Crystal & Symmetry & Case & Method & Remark & Result \\
\hline
Ni2RbCsCl6 & P-6m2, hexagonal & neutral chlorine vacancy (V_{Cl}) (site 1 of 2), 30 atoms per supercell & r²SCAN & - & mean outward shift of the defect site's first shell of neighbours 0.070 Å; largest shift of a host atom 0.155 Å \\
MoTiSe4 & P-6m2, hexagonal & sulfur replacing selenium (S_{Se}) (next to 3 Mo), 1/16 substitution & PET-MAD-S 1.6 (machine-learned potential) & doubtful: it includes the strain energy of another functional's geometry & substitution energy -0.28 eV \\
Al2GaIn2As5 & Cm, monoclinic & tin replacing indium (Sn_{In}) (site 2 of 2), 1/6 substitution & PBEsol & - & lattice constant a 7.174 Å; lattice constant b 4.136 Å; lattice constant c 17.07 Å; mean distance from the doped site to its 4 nearest neighbours 2.632 Å; change in volume per atom 0.965 % \\
(100)-oriented FeB-type HfSi surface & Pnma, orthorhombic & slab thickness = 13.8 Å & PBE & - & surface energy 2.43 J/m² \\
(110)-oriented zinc blende SiGe surface & - & H-passivated thin film, t = 3.9 Å & r²SCAN+rVV10 & - & calculated smallest direct gap 2.416 eV \\
A15 Nb3Ge & - & neutral germanium vacancy (V_{Ge}), 32 atoms per supercell & PBEsol & - & mean outward shift of the defect site's first shell of neighbours 0.021 Å; largest shift of a host atom 0.025 Å \\
TiTaZr2Si8 & Cm, monoclinic & - & MACE-MPA-0 (machine-learned potential) & - & bulk modulus 153 GPa \\
AuPt & P4/mmm, tetragonal & - & r²SCAN & - & density 19.94 g/cm³; mean distance to the nearest neighbour 2.827 Å; mean distance from Pt to its 12 nearest neighbours 2.848 Å; mean distance from Au to its 12 nearest neighbours 2.848 Å \\